H-terminated Si(100)-(2×1) (one H per dimer atom), O atom (in CH3O; bonded to C, and to Si of the surface) of reacted HCHO (turned into CH3O (with H from the slab, on Si)), θ = 0.85 nm⁻² / HSE06 ΔSCF on r2SCAN+rVV10 geometries (remark: not checked against measurements; other products may be lower) / O 1s core-level shift with respect to C-bound O in gaseous HCHO -3.10 eV
rutile stannic oxide, N_{O}–Sb_{Sn} complex, charge 0, atom: O with 1 Sb at 2.03 Å and 2 Sn at 2.10 to 2.11 Å, 2.0 Å from the defect / HSE06 ΔSCF on r2SCAN geometries (remark: such values missed their lab check) / O 1s core-level binding energy shift from the defect-free crystal 0.32 eV
α-quartz silicon dioxide, P_{Si}–V_{Si} complex, charge -3, atom: O with 1 P at 1.46 Å, 1.5 Å from the defect / PBEsol ΔSCF on r2SCAN geometries (remark: such values missed their lab check; an unsure alignment) / O 1s core-level binding energy shift from the defect-free crystal -3.58 eV
4H-SiC(1-100)/SiO2 interface structure, O atom (bonded to 2 Si at 1.65 Å with an angle of 116°; 3.9 Å from the defect's centre; 4.2 Å into the amorphous SiO2 from the interface) at a Si dangling bond (backed by three C) with added F (charge 0; 0.5 Å into the amorphous SiO2 from the interface) in a stack / HSE06 ΔSCF (remark: atoms' shifts narrowly missed their lab check; one small model of the interface) / O 1s core-level shift relative to the same atom in the defect-free structure -0.09 eV
hydroxylated anatase TiO2 (001) facet with 4.7 singly coordinated OH groups per nm², O atom (in C6H15O3Ti; bonded to C and Ti) of the adsorbed product of the step O-Ti(OiPr)3* + H2O → O-Ti(OH)(OiPr)2* + iPrOH (earlier: Ti(OiPr)4 binds at O-H and loses OiPr as iPrOH), θ = 0.78 nm⁻² / r2SCAN ΔSCF on r2SCAN+rVV10 geometries (remark: not checked against measurements; the real surface's full reconstruction is left out; the product may have lower forms) / core-level O 1s binding-energy shift (relative to O bonded to C and Ti in gaseous Ti(OiPr)4) 0.08 eV / initial-state part of the O 1s shift (relative to O bonded to C and Ti in gaseous Ti(OiPr)4) 1.21 eV / final-state (screening) part of the O 1s shift (relative to O bonded to C and Ti in gaseous Ti(OiPr)4) -1.13 eV
bare m-HfO2(-111) surface, O atom (in C2H3O2; bonded to C, and to Hf of the surface; one of 2 alike) of reacted acetic acid (split into C2H3O2 (on Hf) and H (on O)), θ = 0.76 nm⁻² / PBEsol ΔSCF on r2SCAN+rVV10 geometries (remark: not checked against measurements; other products may be lower) / O 1s core-level shift with respect to C-bound O in gaseous AcOH -0.93 eV
amorphous InGaZnO4 with a low mass density of 5.53 g cm⁻³, O atom (of a hydroxyl; neighbours In at 2.12 Å (which has 6 O), In at 2.23 Å (5 O), In at 2.58 Å (5 O); H at 0.978 Å; 0.98 Å from the defect) at interstitial H (charge -1; as a hydroxyl; nearest metals Ga at 2.4 Å, In at 2.6 Å, In at 2.7 Å, Ga at 2.7 Å and Ga at 2.9 Å) / r2SCAN ΔSCF (remark: a learned potential made the glass; metals trap two of the electrons, and in HSE06 such forms are almost never as stable as charge +1; without the cell's charged background, about 0.2 eV higher per unit of positive charge) / ΔBE(O 1s) relative to the O mean in the defect-free film 0.63 eV
amorphous In-Ga-Zn-O (In:Ga:Zn = 2:1:1), O atom (neighbours Ga at 1.93 Å (which has 5 O), Zn at 1.98 Å (4 O), In at 2.25 Å (5 O), In at 2.37 Å (5 O); 2.55 Å from the defect) at an O vacancy (charge 0; the missing O was bonded to 1 In, 1 Ga and 1 Zn; nearest metals Ga at 1.4 Å, In at 1.8 Å, Zn at 2.0 Å, In at 3.6 Å and In at 3.8 Å) / HSE06 ΔSCF on r2SCAN geometries (remark: not checked against measurements; a learned potential made the glass) / ΔBE(O 1s) relative to the O mean in the defect-free film -0.40 eV